crystal; symmetry; system; functional; remark; result; expt.
NiPt₂Te₆; R-3, #148; -; HSE06; -; N(E) within ~0.4 eV of E_F 0.331 states/eV per atom; -
Ni₅Sn; Cmmm, #65; -; PBEsol; -; "N(E) within ~0.4 eV of E_F 1.358 states/eV per atom; spin polarization around the Fermi energy -16.06 %; largest local magnetic moment (spin contribution) 0.181 μB"; -
ZrVGe; I4/mmm, #139; -; rev-vdW-DF2; -; N(E) within ~0.4 eV of E_F 0.665 states/eV per atom; -
AlB₅P₅As; Pm, #6; -; PBEsol; -; N(E) within ~0.4 eV of E_F 0.094 states/eV per atom; -
Sn₂Ge₃Se₆; C2, #5; -; WC; -; N(E) within ~0.4 eV of E_F 0.377 states/eV per atom; -
WF₅; C2/c, #15; -; rVV10; -; "N(E) within ~0.4 eV of E_F 0.592 states/eV per atom; maximum zone-centre vibrational frequency of the computational cell 686.8 cm⁻¹"; -
Ba2CuO2Se; P4/mmm; -; LDA+U; doubtful; N(E) within ~0.4 eV of E_F 0.379 states/eV per atom; -
Cr4Te5Se3; R3; -; r2SCAN; -; "N(E) within ~0.4 eV of E_F 0.520 states/eV per atom; spin polarization around the Fermi energy 28.56 %; maximum zone-centre vibrational frequency of the computational cell 236.3 cm⁻¹; largest local magnetic moment (spin contribution) 3.289 μB; excess enthalpy over a mechanical mixture of Pa-3 CrSe₂ and Pa-3 CrTe₂ 15.28 meV/atom"; -
NbVB₄; Pmmm, #47; 1 + 1 superlattice; r2SCAN; -; "N(E) within ~0.4 eV of E_F 0.393 states/eV per atom; direction-averaged ω_p 6.410 eV; (ρλ)_avg over directions 7.333 10⁻¹⁶ Ω m²"; -
MgFe₂O₃; C2/m, #12; at 4.5 GPa; PBEsol; not the ground state; "N(E) within ~0.4 eV of E_F 0.569 states/eV per atom; maximum zone-centre vibrational frequency of the computational cell 506.9 cm⁻¹; largest local magnetic moment (spin contribution) 3.289 μB"; -
Mn3WB8; Fmmm; -; HISS; -; "N(E) within ~0.4 eV of E_F 0.140 states/eV per atom; spin polarization around the Fermi energy 22.46 %; largest local magnetic moment (spin contribution) 4.098 μB"; -
MnB₂; Cmmm, #65; -; HSE06; "not the ground state; doubtful: it relaxed to a cell whose proportions differ from the given one's by over 8%"; "N(E) within ~0.4 eV of E_F 0.271 states/eV per atom; spin polarization around the Fermi energy 20.18 %; largest local magnetic moment (spin contribution) 4.004 μB"; MnB2 (P6/mmm): ordered moment 2.6 μB (for Mn, 77 K)
AuCu₃; R-3m, #166; -; r2SCAN; -; N(E) within ~0.4 eV of E_F 0.259 states/eV per atom; -
Ba₂Ni₂Pt; P-3m1, #164; -; HSE06; -; "N(E) within ~0.4 eV of E_F 0.592 states/eV per atom; maximum zone-centre vibrational frequency of the computational cell 192.4 cm⁻¹; excess enthalpy over a mechanical mixture of P-3m1 Ba₂Ni₃ and P-3m1 Ba₂Pt₃ -81.03 meV/atom"; -
LaRuCoB₂; I-4m2, #119; -; AM05; -; N(E) within ~0.4 eV of E_F 0.475 states/eV per atom; -
Co4Al4SiGe3; I4mm; -; PBEsol; -; "N(E) within ~0.4 eV of E_F 0.473 states/eV per atom; spin polarization around the Fermi energy 10.86 %; G_Hill 72.12 GPa; E_Hill 184.5 GPa; maximum zone-centre vibrational frequency of the computational cell 396.5 cm⁻¹; largest local magnetic moment (spin contribution) 0.400 μB"; -
PbSiGe₄; Cc, #9; -; r2SCAN; -; "N(E) within ~0.4 eV of E_F 0.041 states/eV per atom; maximum zone-centre vibrational frequency of the computational cell 377.8 cm⁻¹; excess enthalpy over a mechanical mixture of Imm2 PbGe₂ and Imm2 SiGe₂ 20.11 meV/atom"; -
Sr2Mg2Zn3AgSi4; Cm; -; HSE06; -; N(E) within ~0.4 eV of E_F 0.197 states/eV per atom; -
BaBeSi; Pnma, #62; -; r2SCAN; -; "N(E) within ~0.4 eV of E_F 0.245 states/eV per atom; G_Hill 18.77 GPa; E_Hill 48.79 GPa; Poisson's ratio (Voigt–Reuss–Hill average) 0.300; polycrystalline longitudinal elastic wave velocity v_l 4.173 km/s; shear sound speed (polycrystalline) 2.230 km/s"; -
TaVSn; Imma, #74; -; r2SCAN; -; N(E) within ~0.4 eV of E_F 0.722 states/eV per atom; -
MnP-type VS; -; -; PBEsol; -; N(E) within ~0.4 eV of E_F 0.855 states/eV per atom; -
HfIn₂; P4/mmm, #123; -; BEEF-vdW; -; N(E) within ~0.4 eV of E_F 0.722 states/eV per atom; -
In₂Al₄N₃As₃; P3m1, #156; -; LDA; -; N(E) within ~0.4 eV of E_F 0.079 states/eV per atom; -
Ir₄Ru; I4/m, #87; -; SCAN+rVV10; -; N(E) within ~0.4 eV of E_F 0.784 states/eV per atom; -
Re₄S₄Te₃Se; R3m, #160; +1% biaxial strain in the (0001) plane, other dimensions held; LDA; -; "N(E) within ~0.4 eV of E_F 0.157 states/eV per atom; strain-induced change in total energy 2.545 meV/atom; average in-plane stress (tensile positive) 2.104 GPa"; -
Zr₃V₃C₅N; P4/mmm, #123; -; HSE06; -; "N(E) within ~0.4 eV of E_F 0.250 states/eV per atom; largest local magnetic moment (spin contribution) 1.138 μB"; -
YMnFeSi₂; I-4m2, #119; -; r2SCAN; -; "N(E) within ~0.4 eV of E_F 0.485 states/eV per atom; spin polarization around the Fermi energy 15.03 %; largest local magnetic moment (spin contribution) 2.687 μB"; -
BaAgSn; C2, #5; -; PBEsol; -; N(E) within ~0.4 eV of E_F 0.394 states/eV per atom; -
AuIn₂; Fm-3m, #225; -; OFR2; -; N(E) within ~0.4 eV of E_F 0.337 states/eV per atom; -
W₂Mo₂Si₇Ge; I4mm, #107; -; AM05; -; N(E) within ~0.4 eV of E_F 0.135 states/eV per atom; -
Y₄CuAg₃Sn₂; Cm, #8; -; HISS; -; N(E) within ~0.4 eV of E_F 0.524 states/eV per atom; -
TaNbN2; P31m; -; LDA (VWN); doubtful; N(E) within ~0.4 eV of E_F 0.126 states/eV per atom; -